PdAl<sub>4</sub>Si (space group R-3m, no. 166) / N12 (remark: doubtful) / density of states within about 0.4 eV of the Fermi energy 0.337 states/eV per atom
LaPdCuZn (space group R3m, no. 160) / DFT (PBEsol) / density of states within about 0.4 eV of the Fermi energy 0.591 states/eV per atom
Zr<sub>3</sub>Ni<sub>8</sub>Al (space group Cm, no. 8), neutral Ni vacancy (site 1 of 4), cell size N<sub>atoms</sub> = 36 / HSE06 hybrid DFT / density of states within about 0.4 eV of the Fermi energy 0.497 states/eV per atom
MgY<sub>8</sub>S<sub>4</sub> (space group C2/m, no. 12) / DFT (PBEsol) (remark: doubtful: it relaxed to a cell whose proportions differ from the given one's by over 8%) / density of states within about 0.4 eV of the Fermi energy 0.771 states/eV per atom
Co<sub>2</sub>HfSi<sub>2</sub> (space group I4/mmm, no. 139), La atom occupying a Hf lattice site, site fraction 1/5 / HSE06 hybrid DFT / density of states within about 0.4 eV of the Fermi energy 0.284 states/eV per atom
MnP-type PdSi, Cd atom occupying a Pd lattice site, site fraction 1/16 / DFT (PBEsol) / density of states within about 0.4 eV of the Fermi energy 0.308 states/eV per atom
CaCrNiAs2 (space group I-4m2), Mo substituting for Cr, 1 in 5 / r2SCAN meta-GGA (remark: doubtful) / density of states within about 0.4 eV of the Fermi energy 0.396 states/eV per atom / near-E<sub>F</sub> spin polarization 62.05 % / total magnetization of the cell 10 Bohr magnetons / maximum spin magnetic moment on a single atom 2.898 Bohr magnetons
In<sub>3</sub>AsSb<sub>2</sub> (space group C2/m, no. 12) / optB88-vdW / density of states within about 0.4 eV of the Fermi energy 0.391 states/eV per atom
Mo5RuAgAl (space group Pmm2) / optPBE-vdW / density of states within about 0.4 eV of the Fermi energy 0.640 states/eV per atom
Ti<sub>7</sub>WSn<sub>2</sub>C<sub>4</sub>P<sub>2</sub> (space group Aem2, no. 39), large pair separation / r2SCAN meta-GGA / density of states within about 0.4 eV of the Fermi energy 0.414 states/eV per atom / E(pair) − E(isolated defects) 0.205 eV
RuO<sub>2</sub> (space group Pa-3, no. 205), Se atom occupying a Ru lattice site, 6.25% Se substitution / DFT (PBEsol) / density of states within about 0.4 eV of the Fermi energy 0.515 states/eV per atom
Y<sub>2</sub>HfZrN<sub>4</sub> (space group P2/m, no. 10), neutral Y antisite on the Hf site, cell size N<sub>atoms</sub> = 32 / r2SCAN meta-GGA / density of states within about 0.4 eV of the Fermi energy 0.201 states/eV per atom
HfAu<sub>2</sub>Al (space group Fm-3m, no. 225) / DFT-LDA / density of states within about 0.4 eV of the Fermi energy 0.307 states/eV per atom
Ag5Al (space group Pmmn), neutral Ag vacancy (site 1 of 3), 24-atom cell / optPBE-vdW / density of states within about 0.4 eV of the Fermi energy 0.309 states/eV per atom
Sr2MgIr4Ge3 (space group P-4m2) / optB88-vdW / density of states within about 0.4 eV of the Fermi energy 0.377 states/eV per atom
RuPdP (space group F-43m, no. 216), Co atom occupying a Pd lattice site, site fraction 1/8 / r2SCAN meta-GGA / density of states within about 0.4 eV of the Fermi energy 0.488 states/eV per atom